{"formula": "NbWO4", "sg": "P-6m2", "case": "biaxial ε_∥ = +1.5%, (0001) plane", "xc": "PBE+rVV10L", "near-Fermi-level density of states (DOS, window half-width ≈ 0.2 eV) [states/eV per atom]": 0.423}
{"formula": "CaF2-type NiSi2", "case": "uniaxial [001] strain of -0.8%", "xc": "GFN1-xTB (tight binding)", "remark": "without LO-TO splitting", "highest-frequency Γ mode without LO–TO splitting [cm^-1]": 199}
{"formula": "Mg2HfSiO6", "sg": "Cc", "xc": "MACE-MPA-0 (machine-learned potential)", "shear modulus (VRH average) [GPa]": 49.75, "Young's modulus (Voigt–Reuss–Hill average) [GPa]": 128.1, "ν (Hill average)": 0.287, "polycrystalline longitudinal sound velocity [km/s]": 5.769, "v_t (polycrystal) [km/s]": 3.151, "Debye temperature derived from elastic moduli [K]": 461.7}
{"formula": "CuInI4", "sg": "P-3m1", "case": "+1.2% biaxial strain in the (0001) plane", "xc": "PBE+D3(BJ)", "relative change in the (0001) interplanar spacing [%]": -1.086}
{"formula": "GaAlAs2", "sg": "P3m1", "xc": "PBEsol+D3(BJ)", "volume [Å³ per atom]": 22}
{"formula": "SnS2", "sg": "I-42d", "xc": "PBE+D3(BJ)", "wavenumber of the lowest-lying optical phonon at the Brillouin zone centre (negative if imaginary) [cm^-1]": 67.61}
{"formula": "cubic ZrN", "xc": "PBE", "length of lattice vector a [Å]": 4.594, "mass per unit volume [g/cc]": 7.209, "⟨d_NN⟩ [Å]": 2.297, "experiment": "a = 4.57 Å (face-centred cubic, powder, X-ray diffraction), density 7.32 g/cm³ (fcc)"}
{"formula": "Hf3TiO8", "sg": "Amm2", "xc": "PBEsol", "length of lattice vector a [Å]": 3.513, "lattice constant b [Å]": 7.018, "cell length c [Å]": 10.26, "mass per unit volume [g/cc]": 9.337, "⟨d_NN⟩ [Å]": 1.998}
{"formula": "Ge3Si3N8", "sg": "Imm2", "case": "biaxial ε_∥ = +2%, (001) plane", "xc": "PBE", "maximum first-shell Ge–neighbour separation r_max [Å]": 2.028, "relative change in the (001) interplanar spacing [%]": -1.502}
{"formula": "Mg2Pb", "sg": "Fm-3m", "xc": "PW91", "remark": "without LO-TO splitting", "highest-frequency Γ mode without LO–TO splitting [cm^-1]": 179}
{"formula": "SnGe3S2Se2", "sg": "Pm", "case": "biaxial ε_∥ = -0.8%, (001) plane", "xc": "rev-vdW-DF2", "calculated band gap E_g [eV]": 0.7}
{"formula": "In4SbAs2P", "sg": "P-42m", "xc": "PBEsol", "volume [Å³ per atom]": 29}